compound	symmetry	theory	enthalpy of formation [eV atom⁻¹]	observed
monoclinic C5 Ti4 V2	C2/m	r2SCAN meta-GGA	-0.9	-
trigonal Cs1 Ga2 In4 Pt3	P3m1	r²SCAN+rVV10	-0.5	-
anatase HfO2	I4_1/amd	HSE06 hybrid DFT	-3.6	HfO2 (phase not stated): formation enthalpy -1094 kJ/mol
rhombohedral Sc2 Se1 Te1	R3m	r²SCAN+rVV10	-1.6	-
LuIr3Ge2	Imma	DFT-LDA	-0.6	-
monoclinic Ca1 Cd1 Mg3 Te5	P2_1	r²SCAN+rVV10	-1.0	-
orthorhombic Br2 Cl1 Sr1 Tl1	Cmcm	r²SCAN+rVV10	-2.0	-
hexagonal In2 N6 W3	P6_322	r2SCAN meta-GGA	-0.3	-
Li3In3SiTe4Se4	Pc	r²SCAN+rVV10	-0.7	-
hexagonal Au5 C3 Ti4	P6_3/mmc	r2SCAN meta-GGA	-0.6	-
trigonal Ag19 Br24 Ga1 Li4	P3m1	r²SCAN+D4	-0.6	-
orthorhombic Be9 C3 N2	Pnnm	r²SCANh	-0.6	-
tetragonal Mg4 Mn1 O5	I4/m	r²SCAN+U	-2.8	-
orthorhombic Ca2 Ga2 O5	Ima2	r2SCAN meta-GGA	-2.6	-
MnN	P4	r2SCAN meta-GGA	-0.6	-
cubic antiperovskite La3AlN	-	r2SCAN meta-GGA	-0.9	-
trigonal B6 K1 O2 Sc2 Ti2	P-3m1	r2SCAN meta-GGA	-1.6	-
TiFeCo2	P4/mmm	r2SCAN meta-GGA	-0.3	-
HfZrNi6	P63/mmc	r2SCAN meta-GGA	-0.5	-
orthorhombic B6 V5	Cmmm	r2SCAN meta-GGA	-0.9	-
hexagonal B2 O3	P-62c	r²SCANh	-2.5	B2 O3 (phase not stated): formation enthalpy -1272.8 kJ/mol, or -2.6383 eV/atom (298 K, crystalline)
rhombohedral Ag16 Hf1 Mo1 O48 Ta14	R3	r²SCANh	-2.2	-
cubic Fe1 H6 Mg1 Mn1	F-43m	r²SCANh	-0.2	-
calcium titanate-type MgAl2O4	-	r2SCAN meta-GGA	-3.2	MgAl2O4 (spinel, Fd-3m): formation enthalpy -552.8 kcal/mol, or -3.425 eV/atom (298 K)